At the r2SCAN level, the (112̄0) surface plane of rhombohedral AlMg₂Pd₄Sn (R3̄m, no. 166) shows a vacuum work function of 4.3 eV.

At the r2SCAN level, the (310) surface plane of tetragonal GeS₄Sc₅ (I4/m, no. 87) shows a vacuum work function of 3.1 eV.

At the r2SCAN level, the (101̄1) surface plane of hexagonal InOSc₂ (P6₃/mmc, no. 194) shows a vacuum work function of 3.5 eV.

At the r2SCAN level, the (100) surface of monoclinic Cr3Se4 (C2/m) shows a vacuum work function of 5.5 eV.